According to MACE-MPA-0 (machine-learned potential), MnFeAuAl (space group F-43m) has a softest optical mode frequency at q = 0 (negative if unstable) of 141.9 cm⁻¹.
At the PBEsol level, CdAl3 (space group P-6m2) shows a softest optical mode frequency at q = 0 (negative if unstable) of 57.76 cm⁻¹.
According to Stillinger-Weber (force field), HgZn3S4 (space group P-4m2) ((001)-plane biaxial strain: +2.4%, cell clamped out of plane) has a softest optical mode frequency at q = 0 (negative if unstable) of 48.14 cm⁻¹.
At the PBEsol level, HgCdSTe (space group P3m1) (+1.5% strain along [11-20], no Poisson relaxation) shows a softest optical mode frequency at q = 0 (negative if unstable) of 25.89 cm⁻¹.
According to optB86b-vdW, tetragonal PbO has a softest optical mode frequency at q = 0 (negative if unstable) of 82.49 cm⁻¹.
At the PET-OMat-S (machine-learned potential) level, B3Al3N5P (space group P3m1) shows a softest optical mode frequency at q = 0 (negative if unstable) of 89.51 cm⁻¹.
At the PET-MAD-S 1.6 (machine-learned potential) level, LiAgCl2 (space group I41/amd) shows a softest optical mode frequency at q = 0 (negative if unstable) of 29.34 cm⁻¹.
According to SevenNet-l3i5+D3(BJ) (machine-learned potential), NaZnBO3 (space group C2/c) has a softest optical mode frequency at q = 0 (negative if unstable) of -52.97 cm⁻¹.
At the optB88-vdW level, MgZnO2 (space group P3m1) shows a softest optical mode frequency at q = 0 (negative if unstable) of 147.2 cm⁻¹.
At the PBE level, WZ AlAs shows a softest optical mode frequency at q = 0 (negative if unstable) of 70.73 cm⁻¹.
According to GFN1-xTB (tight binding), Al4PAs3 (space group Pmm2) has a softest optical mode frequency at q = 0 (negative if unstable) of 57.55 cm⁻¹.
According to PET-OMAD-S (machine-learned potential), ScPO4 (space group I-4) ((001)-plane biaxial strain: +2.4%, cell clamped out of plane) has a softest optical mode frequency at q = 0 (negative if unstable) of 115.1 cm⁻¹.
According to PBE, In2GaAs3 (space group I-4m2) has a softest optical mode frequency at q = 0 (negative if unstable) of 49.26 cm⁻¹.
According to MACE-MPA-0 (machine-learned potential), RuIrSi2 (space group P21) has a softest optical mode frequency at q = 0 (negative if unstable) of 70.03 cm⁻¹.
According to PET-OMAD-S (machine-learned potential), In3BN4 (space group Pm) has a softest optical mode frequency at q = 0 (negative if unstable) of -443.3 cm⁻¹.
According to MEAM (force field), Co7FeNi8 (space group Fmmm) has a softest optical mode frequency at q = 0 (negative if unstable) of 137.4 cm⁻¹.
At the EAM (force field) level, L12 Ni3Fe (space group Pm-3m) shows a softest optical mode frequency at q = 0 (negative if unstable) of 209.2 cm⁻¹.
According to SevenNet-l3i5 (machine-learned potential), GeSiO4 (space group Cmmm) (-0.8% biaxial strain in the (001) plane) has a softest optical mode frequency at q = 0 (negative if unstable) of 186.3 cm⁻¹.
According to PBEsol, Sr2ScTaO6 (space group R-3) has a softest optical mode frequency at q = 0 (negative if unstable) of -35.76 cm⁻¹, an ε∞ (isotropic average) of 4.750, a static refractive index n(0) averaged over directions of 2.179 and a linear birefringence (e-ray index minus o-ray index) of -0.022.
At the PET-OMAD-S (machine-learned potential) level, TiTa2NbAl8 (space group Imm2) shows a softest optical mode frequency at q = 0 (negative if unstable) of 85.94 cm⁻¹.
At the PET-OMAD-S (machine-learned potential) level, In2PAs (space group P-4m2) (-1% (110) biaxial strain) shows a softest optical mode frequency at q = 0 (negative if unstable) of 56.43 cm⁻¹.
According to MEAM (force field), dhcp Al has a softest optical mode frequency at q = 0 (negative if unstable) of 93.12 cm⁻¹.
At the PBEsol+D4 level, t-Te (-4.5% strain along [1-100], no Poisson relaxation) shows a softest optical mode frequency at q = 0 (negative if unstable) of 74.80 cm⁻¹.
At the PBEsol level, CaAl2 (space group I4/mmm) shows a softest optical mode frequency at q = 0 (negative if unstable) of 171.8 cm⁻¹.
According to r²SCAN, Al2PSb (space group P3m1) (-1.5% strain along [11-20], no Poisson relaxation) has a softest optical mode frequency at q = 0 (negative if unstable) of 74.57 cm⁻¹.
At the PBEsol level, rutile IrO2 (-0.75% (001) biaxial strain) shows a softest optical mode frequency at q = 0 (negative if unstable) of 166.2 cm⁻¹.
At the PBE level, GaAl2AsSb2 (space group P3m1) shows a softest optical mode frequency at q = 0 (negative if unstable) of 44.25 cm⁻¹.
At the PET-OMat-S (machine-learned potential) level, AgCdN (space group P63/mmc) shows a softest optical mode frequency at q = 0 (negative if unstable) of -116.5 cm⁻¹.
According to EAM (force field), TiWCo6 (space group P4/mmm) has a softest optical mode frequency at q = 0 (negative if unstable) of 127.3 cm⁻¹.
At the PET-OMAD-S (machine-learned potential) level, GaAlAs2 (space group P3m1) shows a softest optical mode frequency at q = 0 (negative if unstable) of 56.36 cm⁻¹.
According to optB88-vdW, Bi2S3 (space group R-3m) ((0001)-plane biaxial strain: +1.5%, cell clamped out of plane) has a softest optical mode frequency at q = 0 (negative if unstable) of 39.62 cm⁻¹.
At the MACE-MPA-0 (machine-learned potential) level, ZnSnO3 (space group Ibam) shows a softest optical mode frequency at q = 0 (negative if unstable) of -98.54 cm⁻¹.